DFT results

WC run on cubic perovskite BaTiO3 finished: computed smallest direct gap = 1.879 eV [measured: band gap = 3.41 eV (thermal gap from high-temperature equilibrium conductivity (above 600 C), conductivity minimum vs PO2)]
r2SCAN run on GaS in P-6m2, constrained to the GaSe lattice finished: computed smallest direct gap = 1.256 eV [measured: unstrained GaS (hexagonal layered, P63/mmc): smallest direct gap = 3.1 eV]
PBE run on ScAl3B2N6 in P3m1, at 16 GPa finished: computed smallest direct gap = 3.123 eV
HSE06+D4 run on LiCuCl2 in R-3m finished: computed smallest direct gap = 4.157 eV